A (101)-oriented surface of Nb2Ta13 (space group P42/mnm) was studied in PBEsol, where its surface energy equals 2.71 J/m2.

Within r²SCAN+rVV10, the (10-17) surface of NaVO3 (space group R-3) is found to have a surface energy of 0.61 J/m2.

Within r2SCAN, a (100)-oriented surface of Zn5Cd3Br16 (space group C2) is found to have a surface energy of 0.14 J/m2.

Within r2SCAN, the (1-22) surface of HfGeBr4Cl2 (space group P1) is found to have a surface energy of 0.10 J/m2.